Simulation summary

Crystal & Functional & Remark & Thermochemical onset at 0 K [eV] \\
\hline
the gas-phase dissociative ionization e⁻ + AlH3(SMe2) → AlH2(SMe2)⁺ + H + 2 e⁻ & CCSD(T)//ωB97X-D3(BJ) & not checked against measurements & 9.17 \\